First-principles data

monoclinic ZrTaNb4N6 (C2/m, no. 12), P = 7.5 GPa
functional: r²SCAN
longest Nb–neighbour distance in the first coordination sphere: 2.351 Å
volume change: -2.333 %

monoclinic TaNbO5 (Pm, no. 6), biaxially strained by +1.6% in the (001) plane
functional: GGA-PBEsol
longest Nb–neighbour distance in the first coordination sphere: 2.216 Å
strain perpendicular to the (001) plane: -0.996 %